{"compound": "CaMgO4", "space_group": "No. 14", "method": "MACE-MPA-0+D3(BJ) (machine-learned potential)", "formation energy per atom [eV per atom]": -2.06}
{"compound": "Cu2SnBi", "space_group": "No. 187", "method": "optB88-vdW", "remark": "doubtful", "avg. Fermi velocity vF [10⁵ m/s]": 8.047}
{"compound": "NaPF6", "space_group": "No. 148", "system": "neutral vacancy on the sodium sublattice (V_Na), 32-atom supercell", "method": "r²SCAN", "net spin magnetisation per cell [μB]": 1, "maximum spin magnetic moment on a single atom [μB]": 0.082}
{"compound": "ordered MoS0.5Se1.5", "space_group": "No. 156", "system": "neutral selenium-on-molybdenum antisite (Se_Mo) (next to 3 S and 3 Se), 24-atom simulation cell, with respect to the elemental phases", "method": "MS2", "remark": "doubtful: it includes the strain energy of another functional's geometry", "ΔEf [eV]": 5.72}
{"compound": "TaTe2", "space_group": "No. 194", "method": "PBE+D3(BJ)", "electronic DOS in a window of about ±0.4 eV centered on the Fermi energy [states/eV per atom]": 0.668}
{"compound": "CoRuPt2Ni4Si8", "space_group": "No. 8", "method": "r²SCAN", "average volume per atom [Å³/atom]": 13.0}
{"compound": "Co3Cu3Cd2N2", "space_group": "No. 115", "method": "r²SCAN", "electronic DOS in a window of about ±0.4 eV centered on the Fermi energy [states/eV per atom]": 0.443, "degree of spin polarisation around EF [%]": -54.30, "maximum spin magnetic moment on a single atom [μB]": 1.247}
{"compound": "ordered In0.8Ga0.2P", "space_group": "No. 160", "system": "(11-20) facet, 4.2 Å thick layer", "method": "r²SCAN", "electron affinity (EA) [eV]": 3.56}
{"compound": "YAlO3", "space_group": "No. 167", "system": "(11-20) facet, 8.0 Å thick layer", "method": "SevenNet-l3i5 (machine-learned potential)", "E_surf [J m⁻²]": 1.20}
{"compound": "TiS", "system": "(11-20)-oriented slab, approx. thickness 11 Å, Te instead of the outermost S", "method": "DFT-LDA", "magnetic moment per atom [μB/atom]": 0.06}
{"compound": "ordered NaCl0.5Br0.5", "space_group": "No. 166", "system": "neutral sodium-on-bromine antisite (Na_Br), 28-atom supercell", "method": "HSE", "computed width of the largest electronic gap close to EF [eV]": 4.067, "computed occupied-unoccupied gap [eV]": 2.084}
{"compound": "HfMo2Nb2C5", "space_group": "No. 44", "method": "PW91", "formation energy per atom [eV per atom]": -0.45}
{"compound": "Li9Al4", "space_group": "No. 2", "system": "(110) facet, 13.0 Å thick layer", "method": "GGA-PBE", "work function [eV]": 3.68}
{"compound": "chalcopyrite ZnSiAs2", "system": "(110) facet, 5.9 Å thick layer", "method": "GGA-PBEsol", "E_surf [J m⁻²]": 0.78}
{"compound": "CaZn2As2", "space_group": "No. 164", "system": "(10-11) facet, 12.9 Å thick layer", "method": "HSE06@PBE", "ionization potential (IP) [eV]": 5.05}
{"compound": "CrB-type YSi", "space_group": "No. 63", "method": "GGA-PBE", "formation energy per atom [eV per atom]": -0.86, "measured": "formation enthalpy = -135 kJ/mol (298 K)"}
{"compound": "TaNbCN", "space_group": "No. 119", "method": "r²SCAN", "average volume per atom [Å³/atom]": 10.9}
{"compound": "LiNbF6", "space_group": "R-3", "system": "neutral Li vacancy, 32-atom cell", "method": "GGA-PBEsol", "mean outward relaxation of the nearest neighbours around the defect [angstrom]": 0.045, "maximum host-atom displacement [angstrom]": 0.143}
{"compound": "WGe2", "space_group": "No. 139", "system": "(100) facet, 8.4 Å thick layer", "method": "GGA-PBE", "electronic DOS in a window of about ±0.2 eV centered on the Fermi energy [states/eV per atom]": 0.530}
{"compound": "W3Pd3SiGe2", "space_group": "No. 174", "method": "PET-OMat-S (machine-learned potential)", "incompressibility [GPa]": 192}
{"compound": "PdNb2S6", "space_group": "No. 12", "system": "isolated sheet, layer count 2", "method": "DFT-LDA", "electronic DOS in a window of about ±0.2 eV centered on the Fermi energy [states/eV per atom]": 0.174}
{"compound": "ZrTiCS", "space_group": "No. 160", "system": "(11-20) facet, 8.4 Å thick layer", "method": "GGA-PBE", "work function [eV]": 3.44}
{"compound": "CuSn5O6", "space_group": "P4mm", "method": "DFT-LDA", "electronic DOS in a window of about ±0.4 eV centered on the Fermi energy [states/eV per atom]": 0.141}
{"compound": "alpha-CuInSe2", "method": "GGA-PBE", "a-axis length [angstrom]": 5.875, "lattice parameter c [angstrom]": 11.79, "measured": "a = 5.782 Å (chalcopyrite)"}